NaAlPb₂O₆ in R3 by DFT-PBEsol (remark: doubtful) → hole mass (harmonic mean over directions) 3.060 m_e
Au₈Ge in I4/mmm by DFT (LDA) (remark: doubtful: it includes the strain energy of another functional's geometry) → energy of formation 0.0 eV/atom
ilmenite-type zinc metasilicate in R-3, Fe dopant on a Zn site (Fe_{Zn}), on 1 of 8 sublattice sites by DFT (r2SCAN) → lattice constant a 4.748 Å, lattice constant c 13.81 Å, mean distance from the doped site to its 3 nearest neighbours 2.021 Å, change in volume per atom 0.313 %
Sr8AuP5 in I-4, neutral Sr vacancy (site 1 of 2), 28-atom cell, from the pure elements by DFT-PBEsol (remark: doubtful) → defect formation energy 3.9 eV
(11-20) RbMgCrF₆ surface in P312, 7.8 Å thick film by hybrid DFT (HSE06) → ionization energy 8.3 eV
SnSi5C2Ge4 in P3m1, neutral C vacancy (4-fold site), 36-atom cell, from the pure elements by r²SCAN+SOC → defect formation energy 0.1 eV
(0 1 0) SnGe₄C surface in Cm, 3.8 Å thick film by DFT (r2SCAN) → mean distance to the nearest neighbour 2.111 Å, distance between the film's outermost nuclei 3.145 Å, shortest distance between two atoms 1.866 Å
CaCo₂Si₂, (100) slab, roughly 10 Å in thickness, outermost Co sites occupied by Pd by DFT-PBEsol → mean distance to the nearest neighbour 2.417 Å, height between the outermost atoms 8.004 Å, distance from a replaced site to the nearest atom of the rest of the film 2.297 Å
(1 0 0) BaZnTiSe₄ surface in P4/nbm, 16.3 Å thick film by HISS → calculated band gap 3.0 eV
Ir₂CoPt in P4mm, Rh dopant on a Co site (Rh_{Co}), on 1 of 8 sublattice sites by SevenNet-l3i5 (machine-learned potential) → substitution energy 0.1 eV
H₄NBr phase III, nanosheet, layer number N = 1 by rev-vdW-DF2 → ionization energy 7.2 eV
Mg₃PtPd, (001) slab, thickness ≈ 9 Å, indexed as {110} in the underlying tetragonal cell, Li substituted for the outermost Mg by DFT (r2SCAN) → work function 3.6 eV
HfZrSe2H4 in Pm by DFT (r2SCAN) → energy of mixing from HfSeH2 and ZrSeH2 in the R3m structure -0.515 meV/atom
Ru₂SnPb₃ in Fmm2 by DFT (r2SCAN) → density 12.27 g/cm³, mean distance to the nearest neighbour 2.844 Å, lattice constant a 5.900 Å, lattice constant b 9.217 Å, lattice constant c 9.380 Å, mean distance from Sn to its 15 nearest neighbours 3.314 Å
2H-strontium nickelate by DFT-PBEsol → volume 12 Å³/atom
Nb₂Ir₂GaSb in I-42d by DFT-PBEsol → volume 19 Å³/atom
K₃WO₃F₃ in R3, neutral vacancy on the O sublattice (V_{O}), periodic cell with 30 atoms by DFT (r2SCAN) (remark: doubtful: a reported test of magnetic order or of stability may not show what is said of it) → largest shift of a host atom 0.833 Å
Mg₂RhNiSb₂ in C2/c, Bi dopant on a Sb site (Bi_{Sb}), on 1 of 8 sublattice sites by r²SCAN+SOC → density of states within about 0.4 eV of the Fermi level 0.547 states/eV per atom
Ti₄NiAg in P4/mmm by EAM (force field) → volume 17 Å³/atom
GeSi₄C in Imm2 by GFN1-xTB (tight binding) → density of states within about 0.4 eV of the Fermi level 0.083 states/eV per atom
YCo2P2 in P-3m1 by HISS → density of states within about 0.4 eV of the Fermi level 0.394 states/eV per atom
vanadium sesquioxide in C2/m by DFT (LDA) → density of states within about 0.2 eV of the Fermi level 0.681 states/eV per atom
(1 0 1) Mg₄AgGa₅ surface in P4/mmm, 11.9 Å thick film by hybrid DFT (HSE06) (remark: doubtful: the cells may differ in a second way, such as a distortion that only some of them made, so their differences needn't come from the stated change) → work function 3.7 eV
Co₂HfSi₂ in I4/mmm, La dopant on a Hf site (La_{Hf}), on 1 of 5 sublattice sites by MS-B86bl → density of states within about 0.4 eV of the Fermi level 0.491 states/eV per atom
BeV2O6 in C2, neutral V interstitial, 36-atom cell by DFT (r2SCAN) (remark: doubtful) → calculated widest gap near the Fermi level 1.410 eV
thallium aluminum molybdate in P-3m1, neutral vacancy on the O sublattice (V_{O}) (2-fold site), periodic cell with 36 atoms by HISS (remark: doubtful) → calculated widest gap near the Fermi level 2.781 eV
(1 0 0) CdC₄N₂H₄Cl₂ surface in C2/m, 5.8 Å thick film by DFT-PBEsol → calculated smallest direct gap 2.332 eV
(1 0 0) Sc₃SnO surface in P4/mbm, 6.2 Å thick film by hybrid DFT (HSE06) → calculated band gap 0.0 eV
Co₃NiB₄ in Pm by RPA@r²SCAN → energy of mixing from CoB and NiB in the Pnma structure -13.17 meV/atom
(1 1 0) Cs₃Au₂Br surface in P4/mmm, 8.9 Å thick film by DFT-PBEsol → ionization energy 4.1 eV
Sr₃Cu₂O₅ in Immm, N dopant on an O site (N_{O}) (site 2 of 3), on 1 of 25 sublattice sites by DFT (LDA) → density of states within about 0.4 eV of the Fermi level 0.266 states/eV per atom
Sc₃CuZn₃Si₂ in P-62m by r²SCAN+D3(BJ) → calculated band gap 0.0 eV